Crystal	System	Theory	Kinetic energy of the departing fragment along the surface normal at t = 103.39 fs [eV]	Kinetic energy of the departing fragment along the surface normal at t = 127.19 fs [eV]	Kinetic energy of the departing fragment along the surface normal at t = 151.1 fs [eV]	Kinetic energy of the departing fragment along the surface normal at t = 179.19 fs [eV]	Kinetic energy of the departing fragment along the surface normal at t = 206.18 fs [eV]	Kinetic energy of the departing fragment along the surface normal at t = 233.1 fs [eV]
fluorinated m-HfO2(-111) (18.3 F/nm²)	recoil ejection of HfF from the surface, 22.28 eV recoil along the outward surface normal applied to HfF as a unit, bridging ligands included, 3 Hf-O, 3 Hf-F and 1 F-Hf surface bonds, Hf 2.23 Å beneath the topmost atom, 1.31 nm² supercell, T = 0 K, single MD trajectory, fragment taken as the kicked atoms with any ligands carried along, less any that detached	r2SCAN molecular dynamics	4.76	4.27	3.86	3.77	3.11	3.14